DFT results

bismuth oxytelluride (space group No. 139), selenium substituting for oxygen, sublattice concentration 1/10; PBEsol; density of states within about 0.4 eV of the Fermi level: 0.103 states/eV per atom
Hf3Ge2 (space group P4/mbm), Cr substituting for Ge, 1 in 12; HSE06; density of states within about 0.4 eV of the Fermi level: 0.470 states/eV per atom
Ca2Ge3InIr4 (space group No. 21); TASK; density of states within about 0.4 eV of the Fermi level: 0.363 states/eV per atom
AlGaPt2Sr (space group No. 119), nickel substituting for platinum, sublattice concentration 1/10; TM; density of states within about 0.4 eV of the Fermi level: 0.479 states/eV per atom
O6Ti2V (space group No. 21), indium substituting for vanadium, sublattice concentration 1/4; HSE06; density of states within about 0.4 eV of the Fermi level: 0.000 states/eV per atom; net spin moment of the cell: 2 μB; largest spin moment on one atom: 1.512 μB
Au3Ba2GeZn4 (space group No. 115), silver substituting for gold (5-fold site), Ag doping level: 6.67%; HSE06; density of states within about 0.4 eV of the Fermi level: 0.393 states/eV per atom
LiNi2Zr2 (space group No. 127); PBEsol; density of states within about 0.4 eV of the Fermi level: 0.804 states/eV per atom
Pt2B (space group P63/mmc), Sb substituting for Pt, 1 in 16; LDA; density of states within about 0.4 eV of the Fermi level: 0.388 states/eV per atom